First-principles data

Crystal  Symmetry  Functional  Remark  Result  experiment
ferroelectric lithium tantalate  -  r2SCAN  -  calculated smallest direct band-gap energy Eg,dir 4.39 eV  smallest direct gap = 4.9 eV (298 K)
thallium(I) formate (TlHCO2)  Cmcm  r2SCAN  -  heat of formation -0.86 eV atom⁻¹  -
ZnK2GeS4  I-4  r2SCAN  -  calculated smallest direct band-gap energy Eg,dir 3.00 eV  -
ErCCl  C2/m  r2SCAN+rVV10  -  heat of formation -1.56 eV atom⁻¹  -
vanadyl hydroxide (VO(OH)2)  Amm2  r2SCAN+rVV10  -  ρ_calc 3.38 g/cm3; formation energy with respect to competing phases 6 meV atom⁻¹; cohesion energy 4.89 eV atom⁻¹  VO(OH)2 (duttonite, C2/c): density = 3.24 g/cm³ (calculated from X-ray cell)
Ca(SCN)2  C2/m  r2SCAN  without LO-TO splitting  highest phonon wavenumber at q = 0 (without LO–TO splitting) 2089 cm⁻¹  -
zirconium selenite (Zr(SeO3)2)  P-3  r2SCAN  -  heat of formation -1.76 eV atom⁻¹  Zr(SeO3)2 (phase not stated): formation enthalpy = -1609.5 kJ/mol (298.15 K, HF solution calorimetry)
potassium tricyanomethanide (KC4N3)  P-1  HSE06  -  calculated smallest direct band-gap energy Eg,dir 5.11 eV  -